Calculated properties

We ran rev-vdW-DF2//r²SCAN+rVV10 on Si(100) 2×1 with both atoms of every dimer bearing one Cl, and F in place of 5.1 Cl per nm² (periodic surface cell, 1.18 nm² in area) (remark: r2SCAN+rVV10 missed its lab check on level shifts) and found that its vacuum potential energy step change from the unmodified surface, relative to the deep-slab potential is 0.38 eV.
We ran r²SCAN+rVV10 on the reconstructed clean β-Si₃N₄(0001) surface after replacement of 0.7 N atoms per nm² with 3 F each (periodic surface cell, 1.50 nm² in area) (remark: a rebuilt layer, which a real surface needn't reach) and found that its vacuum potential energy step change from the unmodified surface, relative to the deep-slab potential is 0.27 eV.
When anatase-phase TiO₂(101) slab, bare at the start, after O → 2 Br replacement at 1.7 O sites per nm² (periodic surface cell, 1.16 nm² in area) is calculated with rev-vdW-DF2//r²SCAN+rVV10, the vacuum potential energy step change from the unmodified surface, relative to the deep-slab potential is 0.61 eV.
We ran HSE06//r²SCAN+rVV10 on initially bare AlN(10-10), after replacing 6.5 N per nm² by 3 F each (0.93 nm² cell) (remark: a rebuilt layer, which a real surface needn't reach) and found that its vacuum potential energy step change from the unmodified surface, relative to the deep-slab potential is 2.17 eV.
We ran RPBE//r²SCAN+rVV10 on α-cristobalite SiO2(101) with 4.9 single silanols per nm², after adsorbing 3.7 HCl per nm² (1.63 nm² cell) and found that its vacuum potential energy step change from the unmodified surface, relative to the deep-slab potential is 1.04 eV.
When rearranged fluorinated monoclinic ZrO₂(-111) with surface F, after 2-for-1 replacement of oxygen by fluorine (4.5 O replaced per nm²) (periodic surface cell, 1.33 nm² in area) is calculated with r²SCAN+rVV10 (remark: a rebuilt layer, which a real surface needn't reach), the vacuum potential energy step change from the unmodified surface, relative to the deep-slab potential is -0.61 eV.
When monoclinic HfO₂ with 10.7 S-for-O substitutions per nm² on its originally clean (-111) facet (periodic surface cell, 1.31 nm² in area) is calculated with HSE06//r²SCAN+rVV10 (remark: a rebuilt layer, which a real surface needn't reach), the vacuum potential energy step change from the unmodified surface, relative to the deep-slab potential is 1.20 eV.
We ran RPBE//r²SCAN+rVV10 on the hydroxylated (0001) surface of α-Al₂O₃, carrying 15.3 bridging OH per nm², with 4.4 HF per nm² adsorbed (periodic surface cell, 1.37 nm² in area) (remark: a rebuilt layer, which a real surface needn't reach) and found that its vacuum potential energy step change from the unmodified surface, relative to the deep-slab potential is 1.28 eV.